DFT results

compound, symmetry, theory, remark, result
MgZrRuRh, F-43m, HSEsol, without LO-TO splitting, highest optical phonon frequency at Γ 314 1/cm
tetragonal calcium silver tin telluride (CaAg2SnTe4), "I-42m, no. 121", SevenNet-l3i5 (machine-learned potential), -, Hill shear modulus 6.95 GPa; Young's modulus (Voigt–Reuss–Hill average) 19.51 GPa; stiffness matrix element C11 40.87 GPa; stiffness matrix element C12 34.73 GPa; stiffness matrix element C13 28.98 GPa; stiffness matrix element C33 36.82 GPa